First-principles data

When the gas-phase dissociative ionization e⁻ + Sn(OH)(iPr-amd) → Sn(OH)⁺ + iPr-amd + 2 e⁻ (iPr-amd: N,N'-diisopropylacetamidinato) is calculated with ωB97M-V//ωB97X-D3(BJ) (remark: not checked against measurements), the thermodynamic threshold (T = 0 K) is 10.26 eV.

When one N2 molecule in non-crystalline SnO2 (at one cell's bottleneck, in a ring of 6 Sn and 6 O atoms, centred 1.28 Å from the nearest atom of the undisturbed glass, closest contact N to O 2.17 Å) is calculated with transition-state theory on r²SCAN+rVV10 (remark: not checked against measurements; a learned potential made the glass; bonds of the glass change; for the intact gas, which may also react with the glass; a lower path may be missing; uncertain by an order of magnitude or more; a real film may be far more permeable), the cell-specific log10 permeability (mol/(m s Pa), dilute gas, T = 25 °C) is -98.2, the cell-specific log10 permeability (mol/(m s Pa), dilute gas, T = 200 °C) is -67.7 and the cell-specific log10 permeability (mol/(m s Pa), dilute gas, T = 400 °C) is -52.3.

When CdTe (F-43m, #216) ((111) equi-biaxial tensile straining with free Poisson relaxation perpendicular to the plane) is calculated with r2SCAN (remark: not checked against measurements; in r2SCAN an instability sets in before the peak), the ideal biaxial tensile strength σid (first peak in true stress) is 6.71 GPa, the biaxial ε_eng at σ_peak is 20 % and the ideal strength normalized by the biaxial modulus is 0.093.

When interstitial H near the interface of Al2O3 on Al0.25Ga0.75N(0001) (5.0 Å into the Al0.25Ga0.75N from interface 2, the N face, (000-1), of Al0.25Ga0.75N against Al2O3, bonded to 1 N at charge +1, bonded to 2 Al + 1 Ga at charge -1) is calculated with r2SCAN (remark: one site in one model; the same calculation in HSE06 missed its lab check), the E(+1/-1) − EV, with EV of Al0.25Ga0.75N is 2.55 eV.

We ran RPBE on rescaled r²SCAN geometries on a free-standing 0.45 nm diameter [111] nanowire of OsAl (Pm-3m) (6 atoms per repeat, as Al3Os3) and found that its N(EF) is 0.736 states/(eV atom).

We ran ωB97M-V/SMD//B3LYP-D4 with no outer waters on the aqueous conversion of [Ga(C3H4N2)2(OH)(H2O)3]²⁺ (octahedral, singlet, ligand bound by 2 ring N, protonated at ring N ×2) to [Ga(C3H4N2)2(OH)(H2O)2]²⁺ (trigonal bipyramidal, singlet, ligand bound by 2 ring N, protonated at ring N ×2) (balanced by liquid water; ligand, in any protonation state: pyrazole) (remark: not checked against measurements) and found that its standard ΔG at 25 °C is 13.0 kJ mol⁻¹.

We ran r²SCAN on r²SCAN+rVV10 geometries on a Ga atom (in C4H10GaO3; bonded to 2 C, and to 2 O of the surface) of the adsorbed product of the step O-GaEt2* + O3 → O-GaEt(CH2CH2-OOOH)* (earlier: GaEt3 binds at O-H and loses Et as C2H6) on hydroxylated β-Ga2O3(010), with 5.8 terminal OH and 5.8 bridging OH per nm² (coverage 0.73 per nm²) (remark: the product may have lower forms) and found that its ground-state Bader charge of Ga is 1.50 e, its q_Bader(Ga) with the core hole (hole charge included) is 1.80 e and its number of electrons gained by the adsorbate on core-hole formation from Bader analysis, which overestimates the charge transfer is 0.26.

We ran PBEsol on lateral Mg diffusion within the coincidence-lattice interface of Cu(111) on N-terminated TiN(111) (4:3 heterointerface supercell, azimuthal angle 30°, misfit strain of -2.4% and -2.4% accommodated in TiN) (remark: the same calculation in r2SCAN missed its lab check; an idealized interface) and found that its energy of substitutional Mg relative to the lowest-energy Mg configuration there is 0.00 eV and its ΔE(Mg_Cu–V_Cu) vs. the lowest-energy Mg configuration there is 0.21 eV.

When the reaction NH3 → NH2* + H* (dissociative adsorption) on bare monoclinic WO3(001) (1.08 nm² cell) is calculated with transition-state theory on HSE06-D3(BJ)//r²SCAN+rVV10 (remark: r2SCAN+rVV10 missed its lab check on barriers; the saddle may be that of another motion), the lg(r/s⁻¹) per free surface site, gas → TS, 1 Torr, 400 °C is -4.1, the log10 k (s⁻¹) for barrier crossing from the adsorbed state, 100 °C is -15.2, the log10 k (s⁻¹) for barrier crossing from the adsorbed state, 200 °C is -9.2, the log10 k (s⁻¹) for barrier crossing from the adsorbed state, 300 °C is -5.3 and the log10 k (s⁻¹) for barrier crossing from the adsorbed state, 400 °C is -2.5.

When the undissociated screw dislocation in GaP (F-43m, #216) (Burgers vector 1/2⟨110⟩, line along ⟨110⟩, core structure: glide set, reconstructed with a double period, dipole array with cores 19 Å apart) is calculated with dielectric-dependent r²SCAN hybrid on r²SCAN geometries (remark: the same calculation in r2SCAN missed its lab check; the lowest core is split in two, so its energy depends on the cell), the core energy relative to the lowest-energy core structure in r2SCAN is 0.039 eV/Å.

When an aluminum-for-hafnium substitution in HfZrO4 (Pc, #7) (C1-symmetric defect in the -1 charge state, polar orthorhombic host with alternating hafnium and zirconium (001) planes) is calculated with PBEsol at r²SCAN's lattice, the mean Al–O distance over 3 neighbors of the defect Al atom in a 96-site cell with one k-point is 1.937 Å.

We ran r2SCAN on Sc-doped rocksalt Zn0.67Mg0.33O with Sc on 8.33% of cation sites and charge-compensating cation vacancies on 4.17% (no applied stress, one SQS realization with cell contents Zn26Mg16Sc4O48) (remark: the same calculation in HSE06 missed its lab check) and found that its calculated bandgap energy (counting any defect levels) is 2.64 eV.

We ran r²SCAN ΔSCF on the tellurium–zinc complex (Te_As–Zn_Ga) in CuAu-I ordered InGaAs2 (P-4m2, #115) (In and Ga in alternate (001) planes (the real alloy is mostly random), charge 0, atom: Te with 1 Ga at 2.69 Å, 1 Zn at 2.74 Å and 2 In at 2.82 to 2.83 Å, part of the defect) (remark: such values missed their lab check, which had only other elements; one k-point can split like atoms by about 0.3 eV) and found that its ΔEB(Te 3d) relative to Te_As (q = +1) is -0.39 eV, its Te 3d BE shift due to initial-state effects, relative to the Te-on-As defect at q = +1 is -0.43 eV and its core-hole screening contribution to the Te 3d binding-energy shift with respect to substitutional Te_As with charge +1 is 0.04 eV.

When an In atom (bonded to 6 O at 2.08 to 2.39 Å) in amorphous In2O3 (a-In2O3) (no defects, quench #5) is calculated with r2SCAN (remark: such values missed their lab check, which had only other elements; a learned potential made the glass), the indium-115 quadrupolar coupling C_Q is 104 MHz and the asymmetry parameter η of the electric field gradient tensor is 0.65.

When gaseous Ti(tBu)Cl3 (name: (tert-butyl)trichlorotitanium) is calculated with binary-encounter-Bethe (BEB) theory on G0W0 levels//ωB97X-D3(BJ) (remark: not checked against measurements), the ⟨σ_ion v⟩ for Maxwellian electrons at kT_e = 2 eV is 4.5e-16 m³/s, the ⟨σ_ion v⟩ for Maxwellian electrons at kT_e = 3 eV is 4.4e-15 m³/s, the ⟨σ_ion v⟩ for Maxwellian electrons at kT_e = 5 eV is 3.2e-14 m³/s and the ⟨σ_ion v⟩ for Maxwellian electrons at kT_e = 10 eV is 1.7e-13 m³/s.

We ran PBEsol on r²SCAN geometries on indium diffusion via vacancies in TaN (P-6m2, #187) (occupying the N lattice site, associated with a missing N atom) (remark: not checked against measurements; a structure wasn't relaxed in its final electronic state; activation energies built on it missed their lab check) and found that its migration barrier within the (001) plane is 3.86 eV, its upper-bound activation energy for migration in three dimensions is 4.77 eV and its energy of the highest solute–vacancy exchange transition state above the lowest-energy solute–vacancy pair is 2.45 eV.

We ran PBEsol at r²SCAN's lattice on a silicon-for-lanthanum substitution in hexagonal La2O3 (P-3m1, #164) (charge +1, nearly C3v symmetry, local vibrational mode: the 2nd highest of 3, mostly of atoms other than the defect's Si) (remark: its lab check passed, but had no case like this) and found that its ν_harm is 774 cm⁻¹.

When a Ga vacancy with 3 added H near the amorphous Al2O3/amorphous InGaZnO4 interface (depth in a-InGaZnO4 = 2.2 Å, relative to interface 1) is calculated with HSE06 (remark: one site in one model; this method missed its lab check), the isotropic O-17 hyperfine coupling constant of the atom with the largest spin density, charge state +3 is -51.7 MHz.

When an In atom (neighbours O at 2.09, 2.15, 2.17, 2.17 and 2.20 Å; nearest metal Ga at 2.93 Å; 2.76 Å from the defect) at an O vacancy with one H 2.5 Å away (charge 0; as H on metal; the missing O was bonded to 2 In and 2 Zn; the metals nearest to the vacant site are In at 2.3 Å, Zn at 2.4 Å, Zn at 2.4 Å, In at 2.8 Å and Zn at 2.9 Å) in amorphous InGaZnO4 (a-InGaZnO4) is calculated with LAK on r²SCAN geometries (remark: not checked against measurements; a learned potential made the glass; it may ionize in a larger cell; the isotropic part lacks core polarization; this form is never the stable one in HSE06), the Fermi contact term for ¹¹⁵In is 202 MHz, the smallest-magnitude principal value of the ¹¹⁵In hyperfine tensor is 199 MHz, the ¹¹⁵In A-tensor principal value (middle by absolute value) is 200 MHz and the ¹¹⁵In hyperfine coupling tensor principal component (largest in magnitude) is 208 MHz.

When an O atom (bonded to 4 In; 3.53 Å from the defect) at interstitial H (charge -1; as H on metal; nearest metals Zn at 1.7 Å, In at 1.9 Å, Zn at 2.9 Å, Zn at 3.3 Å and Zn at 3.4 Å) in amorphous ternary oxide containing indium and zinc in a mole ratio of 1 to 1 is calculated with r2SCAN (remark: such values missed their lab check; a learned potential made the glass; usually not the lowest form at this charge; includes a lasting rearrangement of the glass), the ¹⁷O quadrupolar coupling constant C_Q is 2.63 MHz and the asymmetry parameter η of the electric field gradient tensor is 0.73.

We ran r²SCAN+rVV10 on the removal of one surface atom as Ir(g) on initially clean Ir(100) after adsorption of 0.9 O atoms per nm² (A = 1.18 nm² per surface cell) (remark: not checked against measurements; an upper bound) and found that its ΔE_rem (minimum over sites found, any ligands supplied by the surface) is 8.76 eV.

We ran ωB97M-V/SMD//B3LYP-D4 on the first intermediate in the aqueous cleavage of the Si-N bond of Si(OPO(OH)2)(OH)2-NHSiH3 (a cluster model of nitride in phosphoric acid) by two HF (3 further explicit waters, etchant at 1 mol/L, its parts already together, associative path; at this point: adduct) and found that its Wiberg bond order (WBO) of the silicon–nitrogen bond to the leaving group is 0.79, its intrinsic atomic orbital (IAO) charge on the Si center is 1.88 e, its charge of the departing N atom in the intrinsic atomic orbital basis is -1.19 e and its Si-F WBO (newly formed bond) is 0.50.

We ran r2SCAN on cleavage through a sheet of interstitial H in the (10-10) plane of GaN (P63mc) (wurtzite structure, 3.02 H per nm² or 1 per 2 primitive cells of the plane, neutral cell, cut between atomic planes 1.84 Å apart, with Ga and N outermost on both sides) and found that its cohesive stress at a rigid separation of 0.25 Å is 24.2 GPa, its cohesive stress at a rigid separation of 0.45 Å is 27.7 GPa, its cohesive stress at a rigid separation of 0.65 Å is 25.9 GPa, its cohesive stress at a rigid separation of 0.9 Å is 20.1 GPa, its cohesive stress at a rigid separation of 1.4 Å is 7.73 GPa and its cohesive stress at a rigid separation of 2.2 Å is 2.03 GPa.

We ran ωB97M-V/SMD//B3LYP-D4 on the Si-Si bond-breaking attack of HF2⁻(aq) on the SiH(SiH3)2-SiH3 cluster model of silicon (1 extra explicit H2O, 1 M etchant, associative mechanism) (remark: this method missed its lab check; with so few waters the separated reactants lie too high, so the etchant seems too reactive) and found that its electronic energy of the pre-reaction complex with respect to the separated reactants is -18.8 kJ mol⁻¹, its electronic energy of the Si–F bond-forming first transition state with respect to the separated reactants is 12.5 kJ mol⁻¹, its electronic energy of intermediate 1 (adduct) referenced to the infinitely separated reactants is 10.2 kJ mol⁻¹, its relative electronic energy of the second intermediate (bond cleaved, new group at the center, separated reactants set to zero) is 62.8 kJ mol⁻¹, its ΔE(TS3, H transfer) relative to isolated reactants is 65.0 kJ mol⁻¹ and its electronic energy change from the isolated reactants to the product complex is -105.9 kJ mol⁻¹.